Computed values

Q: What does HSE06 give for the Zn_{Al}–Hf_{Al} pair in AlN (aluminum nitride) (charge +1, spin 1/2, about Cs symmetry, nucleus: Al with 4 N at 1.87 to 1.90 Å, 1.9 Å from the atom with the most spin, mean of 2 alike) (remark: the isotropic part lacks core polarization)?
A: The ²⁷Al isotropic hyperfine coupling constant is -23.9 MHz and the ²⁷Al anisotropic hyperfine constant b (A∥ = a + 2b) is 0.99 MHz.